First-principles data

compound; symmetry; system; experiment; method; remark; calculated band-gap energy [eV]
VTiGe; P-62m; -; -; DFT-HSE06; -; 0.00
AlNi4As3; P-6m2; -; -; HSE12s+SOC; -; 0.00
AlGaNP; Pmn21; -; -; MN12-SX; -; 0.57
ZnPt3; I4/mmm; -; -; DFT-HSE06; -; 0.00
B5P3AsSb; R3m; -; -; DFT-r2SCAN; -; 0.36
CaCrOTe; Pmn21; -; -; HISS; doubtful: it relaxed to a cell whose proportions differ from the given one's by over 8%; 0.53
MnLa2O4; I4/mmm; -; -; DFT-HSE06; doubtful: the run may have ended in a false, metastable or unconverged electronic or spin state; 2.18
chalcopyrite zinc silicon phosphide; -; +2% biaxial strain parallel to (100); "unstrained ZnSiP2 (I-42d): band gap = 2.13 eV (77 K, pseudodirect, possibly indirect or defect-related; E perpendicular to c, absorption)"; DFT-HSE06; -; 1.95
PdLiP; F-43m; -; -; PBEsol+DMFT; -; 0.00
AlLuCO; P63mc; -; -; vdW-DF2; -; 1.53
Al2BeTe3Se; P1; [100] axis strained uniaxially by -3%; -; HISS; -; 2.63
RuBaAs2; R-3m; -; -; DFT-r2SCAN; -; 0.00